Simulation summary

Q: What does PET-OMat-S (machine-learned potential) give for LiYAuIn [F-43m, cubic]?
A: The volume per atom is 20.2 Å³ per atom.

Task: estimate the MACE-MPA-0 (machine-learned potential) result for MgLa3Y2 [P4/mmm, tetragonal] (under uniaxial strain of -0.75% in the [110] direction).
Answer: volume per atom 33.8 Å³ per atom

Q: What does PET-OMat-S (machine-learned potential) give for BaSrFe4P2As2 [Amm2, orthorhombic]?
A: The volume per atom is 18.3 Å³ per atom.

Q: What does DFT (r2SCAN) give for Na2LiRhCl6 [R3, rhombohedral] (under uniaxial strain of +1.6% in the [0001] direction)?
A: The volume per atom is 23.9 Å³ per atom.

Q: What does PET-OMat-S (machine-learned potential) give for Zr5ScC3 [Cm, monoclinic]?
A: The volume per atom is 17.4 Å³ per atom.

Q: What does DFT (r2SCAN) give for Hf4TaW3Si4 [I-42m, tetragonal]?
A: The volume per atom is 17.0 Å³ per atom.

Task: estimate the HISS result for Fr3CsPt2H4 [Amm2].
Answer: volume per atom 27.5 Å³ per atom

Q: What does BLYP give for SrBiAsO6 [P312, trigonal]?
A: The volume per atom is 15.4 Å³ per atom.